r2SCAN+rVV10 predicts that Ca<sub>2</sub>LaP<sub>2</sub> in P-3m1 has a total magnetic moment per atom of 0.00 μ_B/atom.